First-principles data

triclinic C3H6N8Na2O4 [P-1, no. 2] by r2SCAN+rVV10 → formation enthalpy -0.5 eV per atom
monoclinic GeSc6Se5 [C2/m, no. 12] by r²SCAN → V/N 21 A^3/atom
trigonal I6MnSbTl [P312, no. 149] by r2SCAN+U+rVV10 → electron effective mass in the ab plane 0.84 m_e, electron effective mass m_e* along the c direction 0.56 m_e
monoclinic Ba2Bi2In2Sb [C2/m, no. 12] by r2SCAN+rVV10 → magnitude of e²qQ/h at the In site 66.8 MHz, highest In NQR frequency 11.1 MHz, zz component of the Bi electric-field-gradient tensor in its principal axis system -85.3 ×10²¹ V/m², EFG asymmetry parameter η at the Bi site 0.17, magnitude of e²qQ/h at the Bi site 870 MHz, highest Bi NQR frequency 145 MHz
tetragonal BaCu2S2 [I41/amd, no. 141] by r2SCAN shifted to the HSE06 gap → ordinary-ray index of refraction at a wavelength of 589 nm 2.39, refractive index n_c at 589 nm 2.40
ZrNbCu2Si4 [P4mm] by r²SCAN → average Bader volume of Zr 13.5 Å³, average Bader volume of Nb 14.1 Å³, average Bader volume of Cu 12.0 Å³, average Bader volume of Si 16.4 Å³
monoclinic InNi2SbZr2 [Pm, no. 6] by r²SCAN → average electron effective mass 0.68 m_e
orthorhombic AlBFe [Pmma, no. 51] by r²SCAN → formation enthalpy -0.1 eV per atom
cubic Ba2MgO6Po [Fm-3m, no. 225] by r²SCAN → formation enthalpy -2.3 eV per atom
triclinic Bi2Pd8Zr [P-1, no. 2] by r²SCAN → density of states at the Fermi energy 0.45 per eV per atom
orthorhombic GaInMgS4 [Imma, no. 74] by r2SCAN shifted to the HSE06 gap → calculated absorption onset relative to the band gap 0.22 eV, lowest photon energy with direct absorption coefficient α_dir ≥ 10 μm⁻¹ 3.56 eV, direct absorption coefficient at 589 nm 1.4 per μm, ideal solar cell efficiency η (thickness L = 0.5 μm, direct absorption) 20.4 %
FeP2O6 [C2/c] by r2SCAN+U shifted to the HSE06 gap → lowest photon energy with direct absorption coefficient α_dir ≥ 1 μm⁻¹ 4.60 eV, calculated absorption onset relative to the band gap 0.63 eV, lowest photon energy with direct absorption coefficient α_dir ≥ 10 μm⁻¹ 7.13 eV, direct absorption coefficient at 589 nm 0.00 per μm, ideal solar cell efficiency η (thickness L = 0.5 μm, direct absorption) 0.0 %
monoclinic F4KOOs [C2/m, no. 12] by r²SCAN → V/N 14 A^3/atom
La5MgS8 [I-4] by r²SCAN → ħω_p 1.37 eV, rms Fermi velocity ⟨v_F²⟩^(1/2) 2.08 ×10⁵ m/s, λ × ρ_0 56.5 ×10⁻¹⁶ Ω m², smallest intraband plasma frequency 1.10 eV, largest principal plasma frequency 1.49 eV, ρλ product along the best axis 51.0 ×10⁻¹⁶ Ω m²
orthorhombic Al2Co [Fddd, no. 70] by r²SCAN → d_NN(Co–Al) 2.41 Å
NbNi2TeSe [Pnma] by r2SCAN+rVV10 → ⟨ε_2^inter⟩ (800–2500 nm) 19